DFT results

With r2SCAN, we obtain for Ga2AlCrSe6 (C2/c) an average volume per atom of 22.3 Å³ per atom. Calculations on alpha-titanium nitride bromide (Pmmn) with r2SCAN+rVV10 shifted to the HSE06 gap yield a refractive index along the a axis at 589 nm of 2.85, a n_b(589 nm) of 3.10 and a n_c(589 nm) of 2.53. Calculations on MnAg2Au (I-4m2) with r2SCAN yield an average volume per atom of 16.9 Å³ per atom. With r2SCAN+rVV10, we obtain for Ba6S5F (C2/m) an average volume per atom of 30.8 Å³ per atom.